Computed values

NbKRb2O4 (I-42m, tetragonal), neutral K antisite on the Rb site, 40-atom simulation cell, with respect to the elemental phases by r²SCAN -> defect formation energy -0.11 eV
Zn2Cd4Se5Te (P3m1, trigonal), neutral Zn antisite on the Cd site (site 3 of 4), 36-atom simulation cell, with respect to the elemental phases by r²SCAN -> defect formation energy -0.27 eV